We ran DFT (PBEsol) on the band of the symmetric C-H stretch of CH3 bonded to Si (3 modes per cell) at the reacting site after the step SiMe3Cl → SiMe3* + Cl* on clean Si(100)-p(2×2) with buckled dimers (lateral cell size 1.2 nm²) (remark: not checked against measurements; the product may have lower forms) and found that its infrared intensity (per cell, field normal to the surface) is 1.0 km/mol.
We ran rev-vdW-DF2 on the band of the antisymmetric N-C stretch of CH3 bonded to N (mixed with the rock of CH3 bonded to N; one mode per cell) at the reacting site after the step O-H* + SiMe3(NMe2) → O-SiMe2(NMe2)* + CH4 on amorphous SiO2 surface with 4.1 OH groups per nm² (lateral cell size 1.5 nm²) (remark: not checked against measurements; one small patch, and a learned potential made the glass; the product may have lower forms) and found that its infrared intensity (per cell, field normal to the surface) is 11 km/mol.
When the band of the antisymmetric N-C stretch of CH3 bonded to N (mixed with the skeletal bend at Si bonded to C and three N; 2 modes per cell) at the reacting site after the step N-H* + SiMe2(NMe2)2 → N-SiMe(NMe2)2* + CH4 on β-Si3N4(0001) with surface densities of 6.0 nm⁻² for NH2 and 6.0 nm⁻² for NH (lateral cell size 1.5 nm²) is calculated with rev-vdW-DF2 (remark: not checked against measurements; the product may have lower forms), the infrared intensity (per cell, field normal to the surface) is 33 km/mol.